Computed values

We ran r2SCAN+SOC on holes in BaAu2SnS4 [C2221] (remark: The undoped crystal's own electrons and holes change the coefficient by 10 μV/K or more up to 10¹⁸ per cm³ at 900 K, and the second set's often at heavier doping and lower temperature too. Those values hang on the gap, and on giving electrons and holes the same relaxation time. r2SCAN usually makes a gap too narrow. HSE06 gives these bands a gap of 1.40 eV) and found that its thermoelectric power (TEP) at 900 K with doping of 1e+18 per cubic centimetre is 538 μV K⁻¹, its thermoelectric power (TEP) at 900 K with doping of 1e+19 per cubic centimetre is 368 μV K⁻¹, its thermoelectric power (TEP) at 900 K with doping of 1e+20 per cubic centimetre is 182 μV K⁻¹ and its thermoelectric power (TEP) at 900 K with doping of 1e+21 per cubic centimetre is 44 μV K⁻¹.
When p-type conduction in Ga2TeSe4 [I4/m] is calculated with r2SCAN+SOC, the thermoelectric power (TEP) at 900 K with doping of 1e+18 per cubic centimetre is 749 μV K⁻¹, the thermoelectric power (TEP) at 900 K with doping of 1e+19 per cubic centimetre is 551 μV K⁻¹, the thermoelectric power (TEP) at 900 K with doping of 1e+20 per cubic centimetre is 355 μV K⁻¹ and the thermoelectric power (TEP) at 900 K with doping of 1e+21 per cubic centimetre is 177 μV K⁻¹.
When electrons in the conduction band of Ag5(PO4)Se [P4/nmm] is calculated with HSE06+SOC, the thermoelectric power (TEP) at 900 K with doping of 1e+18 per cubic centimetre is -496 μV K⁻¹, the thermoelectric power (TEP) at 900 K with doping of 1e+19 per cubic centimetre is -301 μV K⁻¹ and the thermoelectric power (TEP) at 900 K with doping of 1e+20 per cubic centimetre is -131 μV K⁻¹.
When electrons in the conduction band of Zn2Al2S5 [P2_1] is calculated with HSE06+SOC, the thermoelectric power (TEP) at 900 K with doping of 1e+18 per cubic centimetre is -531 μV K⁻¹, the thermoelectric power (TEP) at 900 K with doping of 1e+19 per cubic centimetre is -339 μV K⁻¹, the thermoelectric power (TEP) at 900 K with doping of 1e+20 per cubic centimetre is -195 μV K⁻¹ and the thermoelectric power (TEP) at 900 K with doping of 1e+21 per cubic centimetre is -105 μV K⁻¹.
When electrons in the conduction band of wurtzstannite Cu2ZnSnS4 is calculated with HSE06+SOC, the thermoelectric power (TEP) at 900 K with doping of 1e+18 per cubic centimetre is -438 μV K⁻¹, the thermoelectric power (TEP) at 900 K with doping of 1e+19 per cubic centimetre is -248 μV K⁻¹ and the thermoelectric power (TEP) at 900 K with doping of 1e+20 per cubic centimetre is -108 μV K⁻¹.
When p-type conduction in C2H3CuN4S [P2_1/c] is calculated with HSE06+SOC (remark: The holes are so heavy that they may hop rather than move in bands, which the calculation assumes), the thermoelectric power (TEP) at 900 K with doping of 1e+18 per cubic centimetre is 826 μV K⁻¹, the thermoelectric power (TEP) at 900 K with doping of 1e+19 per cubic centimetre is 628 μV K⁻¹, the thermoelectric power (TEP) at 900 K with doping of 1e+20 per cubic centimetre is 429 μV K⁻¹ and the thermoelectric power (TEP) at 900 K with doping of 1e+21 per cubic centimetre is 229 μV K⁻¹.
We ran HSE06+SOC on electrons in CdZn3Te4 [P-43m] and found that its thermoelectric power (TEP) at 900 K with doping of 1e+18 per cubic centimetre is -373 μV K⁻¹, its thermoelectric power (TEP) at 900 K with doping of 1e+19 per cubic centimetre is -191 μV K⁻¹ and its thermoelectric power (TEP) at 900 K with doping of 1e+20 per cubic centimetre is -100 μV K⁻¹.
We ran HSE06+SOC on electrons in Au2B2SeS3 [C2] and found that its thermoelectric power (TEP) at 900 K with doping of 1e+18 per cubic centimetre is -513 μV K⁻¹, its thermoelectric power (TEP) at 900 K with doping of 1e+19 per cubic centimetre is -319 μV K⁻¹ and its thermoelectric power (TEP) at 900 K with doping of 1e+20 per cubic centimetre is -161 μV K⁻¹.
We ran r2SCAN+SOC on electrons in SrInAs [Pnma] (remark: The undoped crystal's own electrons and holes change the coefficient by 10 μV/K or more up to 10²⁰ per cm³ at 300 K, up to 10²¹ at 600 K and up to 10²¹ at 900 K, and the second set's often at heavier doping and lower temperature too. Those values hang on the overlap, and on giving electrons and holes the same relaxation time. r2SCAN can close a real gap. HSE06 gives these bands no gap) and found that its thermoelectric power (TEP) at 900 K with doping of 1e+18 per cubic centimetre is -3 μV K⁻¹, its thermoelectric power (TEP) at 900 K with doping of 1e+19 per cubic centimetre is -4 μV K⁻¹, its thermoelectric power (TEP) at 900 K with doping of 1e+20 per cubic centimetre is -12 μV K⁻¹ and its thermoelectric power (TEP) at 900 K with doping of 1e+21 per cubic centimetre is -51 μV K⁻¹.
We ran r2SCAN+SOC on electrons in the conduction band of Ga3VO7 [R3m] (remark: The electrons are so heavy that they may hop rather than move in bands, which the calculation assumes) and found that its thermoelectric power (TEP) at 900 K with doping of 1e+18 per cubic centimetre is -884 μV K⁻¹, its thermoelectric power (TEP) at 900 K with doping of 1e+19 per cubic centimetre is -685 μV K⁻¹, its thermoelectric power (TEP) at 900 K with doping of 1e+20 per cubic centimetre is -487 μV K⁻¹ and its thermoelectric power (TEP) at 900 K with doping of 1e+21 per cubic centimetre is -286 μV K⁻¹.
We ran HSE06 on electrons in the conduction band of DyAgTe2 [P-42_1m] and found that its thermoelectric power (TEP) at 900 K with doping of 1e+18 per cubic centimetre is -665 μV K⁻¹, its thermoelectric power (TEP) at 900 K with doping of 1e+19 per cubic centimetre is -468 μV K⁻¹, its thermoelectric power (TEP) at 900 K with doping of 1e+20 per cubic centimetre is -278 μV K⁻¹ and its thermoelectric power (TEP) at 900 K with doping of 1e+21 per cubic centimetre is -128 μV K⁻¹.
We ran r2SCAN+SOC on holes in Ba3MgSi2O8 [P-3] (remark: The holes are so heavy that they may hop rather than move in bands, which the calculation assumes) and found that its thermoelectric power (TEP) at 900 K with doping of 1e+18 per cubic centimetre is 836 μV K⁻¹, its thermoelectric power (TEP) at 900 K with doping of 1e+19 per cubic centimetre is 638 μV K⁻¹, its thermoelectric power (TEP) at 900 K with doping of 1e+20 per cubic centimetre is 440 μV K⁻¹ and its thermoelectric power (TEP) at 900 K with doping of 1e+21 per cubic centimetre is 244 μV K⁻¹.
When p-type conduction in AlVO4 [C222_1] is calculated with r2SCAN+SOC, the thermoelectric power (TEP) at 900 K with doping of 1e+18 per cubic centimetre is 847 μV K⁻¹, the thermoelectric power (TEP) at 900 K with doping of 1e+19 per cubic centimetre is 649 μV K⁻¹, the thermoelectric power (TEP) at 900 K with doping of 1e+20 per cubic centimetre is 450 μV K⁻¹ and the thermoelectric power (TEP) at 900 K with doping of 1e+21 per cubic centimetre is 250 μV K⁻¹.
When p-type conduction in Ba2Bi2O2Se3 [C2/m] is calculated with r2SCAN+SOC (remark: The undoped crystal's own electrons and holes change the coefficient by 10 μV/K or more up to 10¹⁸ per cm³ at 900 K, and the second set's often at heavier doping and lower temperature too. Those values hang on the gap, and on giving electrons and holes the same relaxation time. r2SCAN usually makes a gap too narrow. HSE06 gives these bands a gap of 1.42 eV), the thermoelectric power (TEP) at 900 K with doping of 1e+18 per cubic centimetre is 648 μV K⁻¹, the thermoelectric power (TEP) at 900 K with doping of 1e+19 per cubic centimetre is 468 μV K⁻¹, the thermoelectric power (TEP) at 900 K with doping of 1e+20 per cubic centimetre is 275 μV K⁻¹ and the thermoelectric power (TEP) at 900 K with doping of 1e+21 per cubic centimetre is 105 μV K⁻¹.
When p-type conduction in Tl3NbS4 [I-43m] is calculated with r2SCAN+SOC, the thermoelectric power (TEP) at 900 K with doping of 1e+18 per cubic centimetre is 773 μV K⁻¹, the thermoelectric power (TEP) at 900 K with doping of 1e+19 per cubic centimetre is 575 μV K⁻¹, the thermoelectric power (TEP) at 900 K with doping of 1e+20 per cubic centimetre is 377 μV K⁻¹ and the thermoelectric power (TEP) at 900 K with doping of 1e+21 per cubic centimetre is 183 μV K⁻¹.
We ran HSE06+SOC on electrons in the conduction band of Lu4Zr3O12 [P1] and found that its thermoelectric power (TEP) at 900 K with doping of 1e+18 per cubic centimetre is -800 μV K⁻¹, its thermoelectric power (TEP) at 900 K with doping of 1e+19 per cubic centimetre is -601 μV K⁻¹, its thermoelectric power (TEP) at 900 K with doping of 1e+20 per cubic centimetre is -403 μV K⁻¹ and its thermoelectric power (TEP) at 900 K with doping of 1e+21 per cubic centimetre is -207 μV K⁻¹.